{"compound": "ordered Zr0.5Ti0.5H", "space_group": "Pm, No. 6", "method": "MS2", "electronic density of states near the Fermi level (within about 0.4 eV) [states/eV per atom]": 0.562}
{"compound": "hcp Ni", "space_group": "P63/mmc", "system": "no spin", "method": "PBE", "remark": "doubtful: the average over energy may be far from the value at the Fermi level itself, and can even change the other way", "electronic density of states near the Fermi level (within about 0.4 eV) [states/eV per atom]": 2.227}
{"compound": "Al3B3N4As2", "space_group": "P3m1, No. 156", "system": "on the lattice of Al3B3N4P2", "method": "rVV10", "electronic density of states near the Fermi level (within about 0.4 eV) [states/eV per atom]": 0.126}
{"compound": "Ti3VSi8", "space_group": "Amm2", "method": "PBE", "electronic density of states near the Fermi level (within about 0.4 eV) [states/eV per atom]": 0.379}
{"compound": "TaSi2C3", "space_group": "P3m1, No. 156", "method": "PW91", "electronic density of states near the Fermi level (within about 0.4 eV) [states/eV per atom]": 0.208}
{"compound": "AuCuSn2", "space_group": "P3m1", "system": "-3.6% biaxial strain in the (0001) plane, other dimensions held", "method": "PBE", "electronic density of states near the Fermi level (within about 0.4 eV) [states/eV per atom]": 0.327, "energy relative to the unstrained structure [meV per atom]": 35.08, "half-trace of the in-plane stress tensor (compression negative) [GPa]": -7.885}
{"compound": "Hg3Pb3STe5", "space_group": "Pmmm, No. 47", "method": "PBE", "remark": "doubtful", "electronic density of states near the Fermi level (within about 0.4 eV) [states/eV per atom]": 0.348}
{"compound": "AlCrTiC", "space_group": "P3m1, No. 156", "system": "P3m1 order with 33% unlike pairs", "method": "PBE", "electronic density of states near the Fermi level (within about 0.4 eV) [states/eV per atom]": 0.620}
{"compound": "B2NP", "space_group": "P3m1, No. 156", "method": "PBE+D3", "electronic density of states near the Fermi level (within about 0.4 eV) [states/eV per atom]": 0.221}
{"compound": "GaFe2Mn", "space_group": "I4/mmm, No. 139", "system": "+2.25% biaxial strain in the (001) plane", "method": "r²SCAN", "electronic density of states near the Fermi level (within about 0.4 eV) [states/eV per atom]": 0.841, "near-EF spin polarization [%]": -34.52, "largest local magnetic moment (spin contribution) [Bohr magnetons]": 3.533}
{"compound": "Sn2PdAu", "space_group": "P-31m, No. 162", "system": "at 6 GPa", "method": "WC", "remark": "doubtful", "electronic density of states near the Fermi level (within about 0.4 eV) [states/eV per atom]": 0.332}
{"compound": "WSeTe", "space_group": "Pm, No. 6", "system": "-1% biaxial strain in the (001) plane", "method": "PBE", "electronic density of states near the Fermi level (within about 0.4 eV) [states/eV per atom]": 0.289}
{"compound": "orthorhombic NiTiSi", "space_group": "Pnma, No. 62", "system": "+2% biaxial strain in the (001) plane, other dimensions held", "method": "r²SCAN", "electronic density of states near the Fermi level (within about 0.4 eV) [states/eV per atom]": 0.515}
{"compound": "Sn7Ir5", "space_group": "I4mm, No. 107", "system": "-4.5% biaxial strain in the (001) plane", "method": "PBE", "electronic density of states near the Fermi level (within about 0.4 eV) [states/eV per atom]": 0.321, "energy relative to the unstrained structure [meV per atom]": 82.09, "half-trace of the in-plane stress tensor (compression negative) [GPa]": -15.49}
{"compound": "TiWCo4", "space_group": "Pmma", "method": "PBEsol", "electronic density of states near the Fermi level (within about 0.4 eV) [states/eV per atom]": 1.496, "near-EF spin polarization [%]": -9.97, "largest local magnetic moment (spin contribution) [Bohr magnetons]": 0.369}
{"compound": "MoW3S4Te4", "space_group": "Pm, No. 6", "method": "vdW-DF-C09", "electronic density of states near the Fermi level (within about 0.4 eV) [states/eV per atom]": 0.286}